DFT results

crystal, method, remark, energy of the broken-symmetry doublet relative to the quartet [kJ/mol]
gaseous TaI2, r2SCAN-D4//PBE0-D3(BJ), a ground state's spin is unsure, 20.5
gaseous WI3, ωB97M-V//PBE0-D3(BJ), -, 58.3